| Crystal | Space group | Theory | ΔE$_f$ [eV per atom] |
|---|---|---|---|
| KBa2PuO6 | P21/c | r²SCAN | -2.8 |
| CuPd$_2$Te$_4$ | No. 12 | r²SCAN | -0.2 |
| Mn$_2$Rh$_3$In | No. 65 | r²SCAN | -0.5 |
| AmClF | No. 129 | r²SCAN | -3.2 |
| Cr3W(PO4)6 | P1 | r2SCAN+U | -2.3 |
| Rb$_2$HoTmSe$_4$ | No. 10 | r2SCAN+rVV10 | -2.0 |
| K$_2$Ag$_2$TeSe$_4$ | No. 12 | r2SCAN+rVV10 | -0.6 |
| ZrV$_2$P | No. 63 | r²SCAN | -0.9 |
| C4H8AgNO3S2 | P21/c | r2SCAN+rVV10 | -0.2 |
| Ba2BrF3 | P-3m1 | r²SCAN | -3.8 |
| Cs4AgAuO | P21/m | r²SCAN | -0.5 |
| Ta$_3$Fe | No. 11 | r²SCAN | 0.1 |
| Y$_2$CoC$_4$ | No. 72 | r²SCAN | -0.4 |
| C$_{10}$H$_{14}$GeN$_6$O$_4$ | No. 15 | r2SCAN+rVV10 | -0.2 |
| WPd$_2$Ag | No. 123 | r²SCAN | 0.0 |
| ScRuAl | No. 107 | r²SCAN | -0.7 |
| AgPuRuO$_6$ | No. 15 | r2SCAN+U | -1.6 |
| Ca$_3$Y$_2$Pt$_4$ | No. 14 | r²SCAN | -1.1 |
| Ca$_2$IrSi$_2$ | No. 127 | r²SCAN | -0.7 |
| SrMnIrP$_2$ | No. 119 | r²SCAN | -0.9 |
| Sr$_3$RhC$_4$ | No. 12 | r²SCAN | -0.2 |
| Ti2Sn(PO4)3 | R-3c | r2SCAN+U | -2.7 |
| Ti2BiSe | P21/c | r²SCAN | -0.7 |
| Y$_3$Mg$_3$N | No. 227 | r²SCAN | -0.6 |
| YScCuGa | F-43m | r²SCAN | -0.5 |
| PuPd$_6$Hg | No. 123 | r²SCAN | -0.5 |
| Rb$_2$Li$_5$B$_7$O$_{14}$ | No. 40 | r²SCAN | -2.5 |
| Ir2Te2BrCl | Pmm2 | r2SCAN+rVV10 | -0.4 |
| Sc$_2$Ni$_6$C | No. 225 | r²SCAN | -0.4 |
| Mn$_3$AlC | No. 221 | r²SCAN | -0.2 |
| Fe$_5$Rh$_2$Pt$_5$ | No. 12 | r²SCAN | -0.2 |
| strontium stannate | No. 63 | r²SCAN | -2.4 |